First-principles data

## InGaZnO4 quenched into the amorphous state at 270 K ps⁻¹, O atom (bonded to 1 In and 2 Ga; 3.99 Å from the defect) at interstitial H (charge -1; as a hydroxyl; nearest metals Ga at 2.5 Å, Zn at 2.6 Å, Ga at 2.6 Å, In at 2.8 Å and Ga at 3.0 Å)
r2SCAN results
remark: not checked against measurements; a learned potential made the glass; metals trap two of the electrons, and in HSE06 such forms are almost never as stable as charge +1; includes a lasting rearrangement of the glass; without the cell's charged background, about 0.2 eV higher per unit of positive charge; with the core hole its sign may differ
initial-state O 1s core-level binding energy shift relative to the O average in the defect-free film: 0.35 eV
O 1s BE shift (initial state only, same atom, defective minus pristine): 0.07 eV